Relaxed structures from a DFT study of Sc on Si's site next to vanadium (V, which isn't a vacancy) on Si's site in SiC (P63mc)

They can include metastable forms and reference structures, such as a clean host or a free molecule. Learned potentials proposed many of the starting structures, and made any amorphous part.

A periodic cell (C200ScSi198V), relaxed in DD-r2SCAN (15.1% exact exchange):
400
Lattice="15.3472 0 0 -7.6736 13.291 0 0 0 20.0951" pbc="T T T"
Si 6.138 0 -0.001
Si 4.604 2.658 -0.002
Si 7.674 2.659 -0.001
Si 9.208 5.317 -0.001
Si -4.605 7.974 -0.001
Si -6.139 10.633 -0.002
Si -3.07 10.634 -0.001
C -0.001 0 1.883
C 3.069 0.001 1.884
C 6.137 0 1.885
C 9.208 0.001 1.881
C 12.275 0.001 1.88
C 1.534 2.659 1.883
C 4.603 2.659 1.884
C 7.673 2.659 1.883
C 10.742 2.659 1.883
C 13.809 2.66 1.881
C -3.071 5.317 1.883
C -0.002 5.318 1.88
C 3.069 5.319 1.879
C 6.139 5.317 1.882
C 9.207 5.317 1.883
C -4.605 7.975 1.883
C -1.536 7.975 1.881
C 1.534 7.975 1.881
C 4.603 7.975 1.881
C 7.673 7.974 1.882
C -6.14 10.634 1.884
C -3.07 10.634 1.885
C 0 10.633 1.88
C 3.068 10.633 1.881
C 6.137 10.632 1.879
Si -0.005 1.775 2.501
Si 3.07 1.771 2.509
Si 6.139 1.773 2.51
Si 9.207 1.773 2.511
Si 12.275 1.773 2.509
Si -1.537 4.432 2.509
Si 1.534 4.436 2.501
Si 4.604 4.433 2.507
Si 7.673 4.431 2.511
Si 10.742 4.431 2.512
Si -3.07 7.09 2.511
Si -0.001 7.091 2.508
Si 3.069 7.091 2.508
Si 6.138 7.089 2.509
Si 9.207 7.089 2.511
Si -4.605 9.746 2.51
Si -1.533 9.747 2.508
Si 1.534 9.747 2.509
Si 4.602 9.747 2.508
Si 7.671 9.746 2.507
Si -6.137 12.405 2.509
Si -3.072 12.406 2.513
Si 0.001 12.404 2.508
Si 3.067 12.405 2.508
Si 6.134 12.403 2.501
C -0.005 1.775 4.394
C 3.068 1.772 4.406
C 6.139 1.773 4.399
C 9.207 1.772 4.402
C 12.276 1.773 4.401
C -1.536 4.432 4.401
C 1.533 4.44 4.391
C 4.603 4.435 4.395
C 7.673 4.431 4.402
C 10.742 4.431 4.402
C -3.07 7.09 4.402
C 0 7.091 4.398
C 3.068 7.091 4.398
C 6.137 7.09 4.398
C 9.207 7.089 4.402
C -4.605 9.747 4.399
C -1.531 9.746 4.394
C 1.535 9.747 4.399
C 4.602 9.747 4.398
C 7.669 9.745 4.395
C -6.139 12.406 4.406
C -3.072 12.407 4.408
C 0.002 12.403 4.394
C 3.068 12.404 4.398
C 6.13 12.401 4.391
Si 3.069 0 5.037
Si 6.146 -0.001 5.017
Si 9.207 -0.001 5.02
Si 12.271 0 5.018
Si 1.531 2.669 4.987
Si 4.608 2.667 5.016
Si 7.673 2.659 5.024
Si 10.74 2.659 5.023
Si 13.806 2.662 5.021
Si -3.072 5.319 5.023
Si -0.003 5.322 5.018
Si 3.071 5.322 5.018
Si 6.139 5.319 5.021
Si 9.207 5.317 5.024
Si -4.605 7.975 5.024
Si -1.534 7.976 5.02
Si 1.534 7.976 5.021
Si 4.603 7.975 5.02
Si 7.671 7.974 5.021
Si -3.064 10.627 5.017
Si 0.001 10.632 5.021
Si 3.068 10.632 5.021
Si 6.135 10.628 5.018
Si 9.203 10.625 5.016
Si 7.663 13.289 4.987
C 1.526 2.733 6.877
C 4.61 2.674 6.89
C 7.674 2.659 6.909
C 10.74 2.659 6.907
C 13.805 2.663 6.909
C -3.072 5.319 6.907
C -0.005 5.329 6.902
C 3.072 5.327 6.903
C 6.14 5.322 6.903
C 9.207 5.317 6.907
C -4.604 7.974 6.909
C -1.531 7.974 6.902
C 1.535 7.976 6.905
C 4.602 7.976 6.904
C 7.67 7.972 6.903
C -3.053 10.617 6.888
C 0.003 10.631 6.904
C 3.069 10.632 6.905
C 6.131 10.626 6.903
C 9.197 10.62 6.89
C -1.513 13.285 6.888
C 1.537 13.288 6.902
C 4.591 13.29 6.902
C 7.605 13.261 6.877
C -4.568 13.27 6.968
V 1.472 0.922 7.482
Si 4.671 0.917 7.544
Si 7.684 0.885 7.541
Si 10.735 0.887 7.537
Si 13.776 0.897 7.547
Si 9.206 3.546 7.538
Si -0.027 3.571 7.547
Si 3.092 3.561 7.537
Si 6.146 3.555 7.539
Si 12.267 3.551 7.538
Si -1.539 6.209 7.537
Si 1.534 6.208 7.537
Si 4.609 6.208 7.536
Si 7.673 6.203 7.537
Si 10.74 6.203 7.538
Si 9.203 8.85 7.539
Si -3.063 8.852 7.541
Si 0.001 8.861 7.536
Si 3.069 8.861 7.536
Si 6.137 8.854 7.536
Si -4.597 11.446 7.544
Si -1.532 11.517 7.533
Si 1.535 11.518 7.536
Si 4.599 11.517 7.537
Si 7.67 11.491 7.537
C 1.284 1.031 9.282
C 7.718 0.885 9.429
C 10.741 0.888 9.426
C 13.761 0.889 9.429
C 4.807 0.994 9.358
C 3.075 3.547 9.422
C 9.211 3.547 9.426
C 12.271 3.548 9.426
C -0.029 3.588 9.429
C 6.159 3.581 9.428
C -1.537 6.203 9.426
C 1.535 6.205 9.427
C 4.606 6.207 9.426
C 7.674 6.202 9.426
C 10.742 6.198 9.426
C -3.046 8.823 9.429
C 9.187 8.824 9.428
C 0.004 8.858 9.426
C 3.07 8.86 9.426
C 6.136 8.857 9.426
C -4.596 11.29 9.358
C -1.532 11.517 9.423
C 1.539 11.517 9.426
C 4.602 11.517 9.427
C 7.674 11.513 9.422
Sc 3.054 0.009 9.94
Si 6.179 0.011 10.044
Si 1.506 2.726 10.036
Si 4.643 2.676 10.046
Si 7.68 2.66 10.047
Si 10.739 2.659 10.049
Si -3.072 5.319 10.049
Si 3.073 5.324 10.05
Si 9.208 5.317 10.048
Si 1.537 7.978 10.049
Si 4.602 7.976 10.049
Si 10.745 7.969 10.047
Si -3.059 10.593 10.044
Si 0.001 10.632 10.047
Si 3.068 10.63 10.049
Si 6.134 10.626 10.05
Si 9.212 10.59 10.046
Si 7.601 13.282 10.036
Si 13.798 2.667 10.052
Si -0.01 5.34 10.054
Si 6.147 5.33 10.051
Si -1.526 7.964 10.052
Si 7.666 7.961 10.051
Si 1.548 13.289 10.052
Si 4.579 13.288 10.054
C 0.001 0 11.919
C 6.144 -0.001 11.934
C -1.537 2.66 11.932
C 1.535 2.658 11.919
C 4.607 2.661 11.933
C 7.674 2.659 11.932
C 10.742 2.658 11.932
C -3.07 5.317 11.932
C 0 5.321 11.936
C 3.071 5.317 11.932
C 6.139 5.32 11.935
C 9.208 5.317 11.932
C -4.604 7.974 11.932
C -1.531 7.973 11.936
C 1.536 7.975 11.933
C 4.604 7.975 11.933
C 7.67 7.972 11.935
C -3.066 10.629 11.934
C 0.001 10.632 11.933
C 3.07 10.632 11.933
C 6.139 10.631 11.932
C 9.207 10.629 11.933
C 1.538 13.289 11.936
C 4.6 13.289 11.936
C 3.068 0.001 12.08
Si 0.001 1.772 12.555
Si 3.074 1.764 12.577
Si 6.139 1.77 12.561
Si 9.207 1.771 12.561
Si 12.275 1.772 12.561
Si -1.536 4.433 12.561
Si 1.535 4.432 12.56
Si 4.607 4.429 12.562
Si 7.673 4.43 12.56
Si 10.742 4.431 12.56
Si -3.069 7.09 12.561
Si 0.001 7.091 12.566
Si 3.07 7.089 12.562
Si 6.138 7.089 12.565
Si 9.208 7.089 12.56
Si -4.602 9.748 12.561
Si -1.535 9.747 12.563
Si 1.534 9.747 12.561
Si 4.604 9.746 12.562
Si 7.676 9.745 12.562
Si -6.13 12.405 12.577
Si -3.074 12.408 12.576
Si 0 12.405 12.563
Si 3.068 12.403 12.566
Si 6.137 12.404 12.56
C 0.002 1.771 14.448
C 1.534 4.432 14.449
C 6.137 12.405 14.449
C 3.069 1.79 14.47
C 6.138 1.772 14.454
C 9.208 1.772 14.451
C 12.277 1.772 14.45
C -1.535 4.431 14.451
C 4.605 4.433 14.452
C 7.674 4.43 14.451
C 10.743 4.431 14.45
C -3.069 7.089 14.451
C 0.001 7.089 14.454
C 3.069 7.089 14.451
C 6.138 7.089 14.454
C 9.208 7.089 14.451
C -4.604 9.748 14.454
C -1.533 9.745 14.453
C 1.535 9.747 14.452
C 4.604 9.747 14.451
C 7.672 9.744 14.452
C -6.155 12.396 14.47
C -3.055 12.397 14.471
C 0.003 12.404 14.453
C 3.069 12.404 14.454
Si 3.07 0 15.06
Si 9.208 0 15.072
Si 12.277 0 15.071
Si -1.533 2.658 15.069
Si 1.535 2.661 15.077
Si 4.604 2.662 15.078
Si 7.672 2.657 15.071
Si 10.742 2.659 15.071
Si -3.07 5.317 15.071
Si 0 5.317 15.071
Si 3.07 5.317 15.071
Si 6.139 5.317 15.072
Si 9.208 5.317 15.071
Si -4.604 7.977 15.071
Si -1.535 7.975 15.072
Si 1.535 7.975 15.072
Si 4.604 7.975 15.072
Si 7.673 7.974 15.072
Si -3.066 10.632 15.078
Si 0 10.633 15.072
Si 3.069 10.632 15.072
Si 6.139 10.632 15.07
Si 9.205 10.631 15.078
Si -1.532 13.289 15.078
Si 7.671 13.289 15.077
C 3.069 0 16.954
C 6.141 0.002 16.962
C 9.208 0.001 16.957
C 12.277 0.001 16.955
C 15.344 0.002 16.96
C -1.535 2.659 16.955
C 1.531 2.66 16.96
C 4.606 2.66 16.961
C 7.674 2.659 16.957
C 10.743 2.659 16.955
C -3.07 5.317 16.955
C -0.001 5.316 16.955
C 3.069 5.316 16.955
C 6.139 5.316 16.956
C 9.208 5.317 16.955
C -4.604 7.974 16.957
C -1.536 7.974 16.957
C 1.535 7.975 16.956
C 4.604 7.975 16.956
C 7.674 7.974 16.956
C -3.07 10.63 16.962
C 0 10.633 16.957
C 3.069 10.633 16.956
C 6.139 10.634 16.955
C 9.208 10.63 16.961
Si 1.535 0.886 17.582
Si 4.603 0.886 17.583
Si 7.674 0.887 17.586
Si 10.742 0.887 17.582
Si 13.811 0.887 17.584
Si -0.002 3.545 17.584
Si 3.069 3.544 17.584
Si 6.14 3.545 17.586
Si 9.208 3.545 17.583
Si 12.277 3.545 17.582
Si -1.536 6.203 17.582
Si 1.534 6.203 17.582
Si 4.604 6.202 17.582
Si 7.674 6.203 17.583
Si 10.742 6.203 17.583
Si -3.07 8.86 17.586
Si -0.001 8.861 17.583
Si 3.069 8.861 17.583
Si 6.139 8.861 17.582
Si 9.208 8.86 17.586
Si -4.604 11.52 17.583
Si -1.535 11.519 17.585
Si 1.534 11.52 17.583
Si 4.604 11.519 17.582
Si 7.674 11.519 17.584
C 1.534 0.886 19.474
C 4.603 0.886 19.475
C 7.673 0.887 19.476
C 10.742 0.887 19.473
C 13.811 0.887 19.475
C -0.002 3.545 19.475
C 3.069 3.545 19.474
C 6.139 3.545 19.476
C 9.208 3.545 19.474
C 12.276 3.545 19.473
C -1.536 6.203 19.473
C 1.534 6.203 19.472
C 4.604 6.203 19.472
C 7.674 6.203 19.473
C 10.742 6.203 19.474
C -3.07 8.86 19.476
C -0.001 8.861 19.473
C 3.069 8.861 19.473
C 6.138 8.861 19.472
C 9.208 8.86 19.476
C -4.605 11.52 19.475
C -1.535 11.519 19.475
C 1.534 11.52 19.473
C 4.603 11.52 19.472
C 7.673 11.519 19.474
Si -0.001 0 20.091
Si 3.069 0 20.093
Si 9.208 0.001 20.093
Si 12.276 0.001 20.091
Si 1.534 2.659 20.091
Si 10.742 2.659 20.093
Si 13.81 2.66 20.092
Si -3.071 5.317 20.093
Si -0.002 5.318 20.091
Si 3.069 5.318 20.09
Si 6.139 5.317 20.093
Si -1.536 7.975 20.093
Si 1.534 7.975 20.092
Si 4.604 7.975 20.092
Si 7.673 7.974 20.093
Si 0 10.633 20.092
Si 3.069 10.633 20.092
Si 6.138 10.633 20.09

A periodic cell (C200ScSi198V, charge -1, net moment 1 μB), relaxed in DD-r2SCAN (15.1% exact exchange):
400
Lattice="15.3472 0 0 -7.6736 13.291 0 0 0 20.0951" pbc="T T T"
Si 0 0 0
Si 3.069 0 0
Si 6.138 0 0.001
Si 9.208 0.001 -0.001
Si 12.276 0.001 -0.001
Si -1.536 2.659 0
Si 1.535 2.658 0
Si 4.604 2.658 0
Si 7.674 2.659 0
Si 10.742 2.659 -0.001
Si -3.07 5.316 -0.001
Si -0.001 5.317 -0.002
Si 6.139 5.316 -0.002
Si 9.208 5.316 -0.001
Si -4.605 7.974 -0.001
Si -6.139 10.633 0
Si -3.07 10.633 0
C -0.001 0 1.884
C 3.069 0 1.883
C 6.138 -0.001 1.884
C 9.209 0 1.882
C 12.276 0.001 1.881
C -1.536 2.659 1.882
C 1.535 2.658 1.883
C 4.603 2.658 1.884
C 7.674 2.658 1.883
C 10.742 2.658 1.883
C -3.07 5.316 1.882
C -0.001 5.317 1.88
C 3.07 5.318 1.879
C 6.139 5.316 1.881
C 9.208 5.316 1.883
C -4.604 7.973 1.882
C -1.534 7.973 1.879
C 1.535 7.974 1.88
C 4.603 7.974 1.88
C 7.673 7.973 1.88
C -6.14 10.633 1.883
C -3.069 10.633 1.883
C 0.001 10.632 1.878
C 3.069 10.633 1.88
C 6.136 10.632 1.879
Si -0.001 1.773 2.51
Si 3.069 1.77 2.515
Si 6.139 1.772 2.512
Si 9.208 1.772 2.513
Si 12.277 1.772 2.513
Si -1.535 4.43 2.512
Si 1.535 4.432 2.508
Si 4.604 4.431 2.509
Si 7.673 4.43 2.512
Si 10.743 4.43 2.513
Si -3.068 7.088 2.509
Si 0.001 7.088 2.509
Si 3.069 7.088 2.51
Si 6.137 7.088 2.508
Si 9.208 7.088 2.511
Si -4.605 9.746 2.51
Si -1.532 9.745 2.506
Si 1.535 9.746 2.51
Si 4.603 9.746 2.509
Si 7.671 9.746 2.507
Si -6.138 12.406 2.515
Si -3.072 12.406 2.515
Si 0.001 12.403 2.509
Si 3.069 12.405 2.511
Si 6.136 12.404 2.508
C -0.001 1.774 4.395
C 3.069 1.77 4.405
C 6.14 1.772 4.399
C 9.208 1.771 4.402
C 12.277 1.772 4.402
C -1.534 4.43 4.4
C 1.536 4.435 4.393
C 4.604 4.433 4.394
C 7.673 4.43 4.401
C 10.743 4.43 4.402
C -3.066 7.087 4.396
C 0.002 7.088 4.397
C 3.07 7.089 4.398
C 6.136 7.087 4.395
C 9.208 7.088 4.399
C -4.606 9.745 4.396
C -1.528 9.742 4.39
C 1.536 9.745 4.398
C 4.601 9.745 4.396
C 7.666 9.743 4.391
C -6.139 12.405 4.405
C -3.072 12.405 4.404
C 0.003 12.401 4.394
C 3.069 12.404 4.399
C 6.134 12.403 4.393
Si 3.068 0 5.046
Si 15.34 0 5.013
Si -1.534 2.658 5.024
Si 1.534 2.665 5.016
Si 4.604 2.663 5.018
Si 7.672 2.657 5.026
Si 10.743 2.658 5.025
Si -3.068 5.316 5.023
Si 0.002 5.317 5.021
Si 3.07 5.317 5.021
Si 6.137 5.317 5.021
Si 9.208 5.317 5.024
Si -4.601 7.973 5.018
Si -1.531 7.973 5.019
Si 1.536 7.974 5.021
Si 4.603 7.974 5.021
Si 7.669 7.972 5.016
Si -3.062 10.626 5.009
Si 0.002 10.63 5.02
Si 3.068 10.631 5.021
Si 6.134 10.631 5.017
Si 9.198 10.628 5.014
Si -1.53 13.287 5.017
Si 1.535 13.289 5.022
Si 4.602 13.29 5.022
C 12.272 -0.001 6.904
C 15.329 0.001 6.881
C -1.535 2.66 6.907
C 1.532 2.675 6.886
C 4.606 2.671 6.888
C 7.673 2.657 6.909
C 10.742 2.658 6.907
C -3.066 5.315 6.904
C 0.002 5.32 6.902
C 3.07 5.319 6.903
C 6.139 5.318 6.902
C 9.209 5.317 6.907
C -4.595 7.969 6.896
C -1.528 7.97 6.9
C 1.537 7.974 6.904
C 4.604 7.974 6.904
C 7.666 7.968 6.892
C -3.051 10.617 6.876
C 0.003 10.629 6.902
C 3.067 10.631 6.904
C 6.129 10.63 6.898
C 9.187 10.62 6.892
C -1.521 13.283 6.888
C 1.537 13.289 6.903
C 3.067 0 6.95
Si 1.489 0.912 7.529
Si 4.645 0.908 7.532
Si 7.678 0.882 7.539
Si 10.741 0.885 7.537
Si 13.803 0.888 7.539
Si 3.07 3.543 7.531
Si 6.138 3.549 7.539
Si 9.207 3.544 7.538
Si 12.278 3.545 7.537
Si 0 3.551 7.539
Si -1.531 6.202 7.535
Si 1.536 6.202 7.535
Si 4.605 6.203 7.535
Si 7.671 6.203 7.535
Si 10.747 6.2 7.536
Si 9.208 8.837 7.521
Si -3.06 8.853 7.533
Si 0.003 8.858 7.534
Si 3.07 8.86 7.535
Si 6.139 8.861 7.532
Si -4.598 11.47 7.498
Si -1.533 11.516 7.53
Si 1.534 11.517 7.535
Si 4.598 11.518 7.536
Si 7.655 11.531 7.524
C 1.334 1.005 9.347
C -4.554 11.251 9.309
C 7.714 0.885 9.427
C 10.738 0.889 9.425
C 13.755 0.905 9.428
C 4.796 0.993 9.351
C 3.07 3.544 9.421
C 9.21 3.546 9.426
C 12.272 3.547 9.425
C -0.02 3.584 9.428
C 6.156 3.579 9.427
C -1.53 6.199 9.425
C 1.538 6.205 9.426
C 4.605 6.206 9.425
C 7.67 6.198 9.425
C 10.756 6.181 9.425
C 9.215 8.737 9.379
C -3.034 8.816 9.423
C 0.009 8.857 9.425
C 3.071 8.86 9.425
C 6.138 8.861 9.423
C -1.52 11.516 9.422
C 1.536 11.518 9.425
C 4.58 11.519 9.426
C 7.578 11.581 9.392
Si 6.17 0.015 10.037
Si 9.22 0 10.049
Si 12.258 0.003 10.049
Si 15.297 0.041 10.037
Si 1.505 2.68 10.037
Si 4.632 2.673 10.037
Si 7.676 2.66 10.043
Si 10.741 2.659 10.045
Si 13.804 2.669 10.045
Si -3.063 5.311 10.047
Si -0.003 5.329 10.049
Si 3.071 5.314 10.045
Si 6.144 5.326 10.049
Si 9.21 5.316 10.044
Si -4.588 7.952 10.041
Si -1.517 7.957 10.048
Si 1.54 7.974 10.047
Si 4.605 7.975 10.046
Si 7.67 7.962 10.047
Si -3.033 10.58 10.048
Si 0.006 10.631 10.047
Si 3.062 10.63 10.048
Si 6.118 10.638 10.046
V 9.184 10.602 10.001
Sc -4.616 13.266 9.957
C 6.142 -0.001 11.932
C 12.272 0 11.935
C 15.341 0.008 11.934
C -1.537 2.663 11.933
C 1.533 2.663 11.933
C 4.605 2.661 11.932
C 7.674 2.659 11.931
C 10.742 2.659 11.931
C -3.067 5.318 11.933
C 0.001 5.321 11.935
C 3.07 5.317 11.932
C 6.139 5.32 11.934
C 9.209 5.318 11.93
C -4.601 7.975 11.93
C -1.529 7.973 11.935
C 1.537 7.975 11.933
C 4.604 7.976 11.932
C 7.671 7.974 11.933
C -3.064 10.63 11.936
C 0.002 10.632 11.933
C 3.067 10.632 11.934
C 6.133 10.634 11.935
C 1.537 13.289 11.935
C 9.198 10.642 12
C 3.07 0.003 12.097
Si 0.001 1.775 12.56
Si 3.07 1.768 12.579
Si 6.135 1.771 12.557
Si 9.207 1.772 12.558
Si 12.278 1.773 12.558
Si -1.533 4.432 12.56
Si 1.535 4.429 12.56
Si 4.605 4.428 12.559
Si 7.673 4.431 12.557
Si 10.744 4.432 12.557
Si -3.068 7.09 12.559
Si 0.003 7.089 12.564
Si 3.071 7.088 12.559
Si 6.139 7.089 12.562
Si 9.209 7.092 12.557
Si -1.534 9.747 12.564
Si 1.534 9.747 12.561
Si 4.602 9.748 12.561
Si 7.671 9.748 12.569
Si -4.606 9.753 12.56
Si -6.135 12.418 12.592
Si -3.075 12.41 12.581
Si -0.002 12.407 12.559
Si 3.068 12.405 12.563
Si 6.14 12.409 12.56
C 7.674 4.431 14.45
C 10.743 4.432 14.449
C 0 1.775 14.456
C 3.069 1.793 14.475
C 6.137 1.772 14.454
C 9.208 1.773 14.45
C 12.277 1.774 14.451
C -1.535 4.432 14.452
C 1.534 4.434 14.453
C 4.605 4.434 14.452
C -3.069 7.089 14.452
C 0.001 7.089 14.454
C 3.07 7.089 14.451
C 6.138 7.089 14.453
C 9.208 7.091 14.45
C -4.601 9.748 14.459
C -1.532 9.744 14.455
C 1.534 9.747 14.452
C 4.601 9.747 14.453
C 7.663 9.742 14.463
C -6.157 12.406 14.487
C -3.054 12.396 14.476
C 0.003 12.405 14.453
C 3.069 12.405 14.454
C 6.135 12.406 14.454
Si 3.069 0.004 15.064
Si 9.208 0 15.07
Si 12.277 0.001 15.071
Si 15.342 0.002 15.083
Si -1.534 2.659 15.071
Si 1.535 2.663 15.079
Si 4.604 2.663 15.078
Si 7.672 2.658 15.069
Si 10.742 2.659 15.069
Si -3.069 5.318 15.07
Si 0.001 5.317 15.071
Si 3.07 5.317 15.07
Si 6.139 5.317 15.07
Si 9.208 5.318 15.068
Si -4.604 7.978 15.071
Si -1.534 7.975 15.072
Si 1.535 7.975 15.071
Si 4.604 7.975 15.07
Si 7.671 7.975 15.073
Si -3.066 10.632 15.08
Si 0 10.633 15.071
Si 3.068 10.633 15.071
Si 6.136 10.634 15.074
Si 9.203 10.634 15.075
Si -1.532 13.289 15.078
C 3.07 0.002 16.959
C 6.142 0.002 16.963
C 9.208 0.002 16.956
C 12.276 0.002 16.957
C 15.342 0.004 16.966
C -1.537 2.66 16.958
C 1.531 2.661 16.963
C 4.607 2.661 16.963
C 7.674 2.659 16.956
C 10.742 2.659 16.955
C -3.07 5.317 16.955
C -0.001 5.317 16.957
C 3.069 5.317 16.956
C 6.14 5.317 16.956
C 9.208 5.317 16.955
C -4.605 7.974 16.958
C -1.535 7.974 16.957
C 1.535 7.975 16.956
C 4.604 7.975 16.956
C 7.674 7.973 16.959
C -3.069 10.63 16.964
C 0 10.634 16.957
C 3.069 10.634 16.956
C 6.137 10.634 16.959
C 9.207 10.63 16.962
Si 1.535 0.886 17.585
Si 4.604 0.886 17.585
Si 7.674 0.888 17.586
Si 10.742 0.887 17.583
Si 13.81 0.888 17.588
Si -0.002 3.545 17.586
Si 3.069 3.544 17.585
Si 6.14 3.545 17.586
Si 9.208 3.545 17.582
Si 12.277 3.545 17.583
Si -1.535 6.202 17.583
Si 1.534 6.202 17.582
Si 4.604 6.202 17.582
Si 7.674 6.202 17.583
Si 10.742 6.203 17.583
Si -3.07 8.86 17.586
Si 0 8.861 17.582
Si 3.069 8.861 17.583
Si 6.139 8.861 17.583
Si 9.208 8.861 17.586
Si -4.605 11.52 17.584
Si -1.535 11.52 17.586
Si 1.534 11.52 17.583
Si 4.603 11.521 17.584
Si 7.673 11.52 17.585
C 1.534 0.886 19.476
C 4.604 0.886 19.476
C 7.674 0.887 19.476
C 10.742 0.887 19.473
C 13.81 0.887 19.477
C -0.002 3.545 19.476
C 3.069 3.545 19.475
C 6.14 3.544 19.476
C 9.208 3.545 19.473
C 12.276 3.545 19.473
C -1.536 6.202 19.472
C 1.534 6.203 19.472
C 4.605 6.203 19.472
C 7.674 6.202 19.473
C 10.742 6.202 19.473
C -3.07 8.86 19.476
C 0 8.861 19.472
C 3.069 8.861 19.472
C 6.138 8.86 19.473
C 9.208 8.86 19.476
C -4.605 11.519 19.476
C -1.535 11.519 19.475
C 1.535 11.52 19.473
C 4.603 11.52 19.473
C 7.673 11.519 19.475
Si 3.069 5.317 20.092
Si -1.535 7.974 20.092
Si 1.535 7.975 20.092
Si 4.604 7.975 20.092
Si 7.673 7.974 20.093
Si 0 10.633 20.092
Si 3.069 10.634 20.093
Si 6.138 10.633 20.092
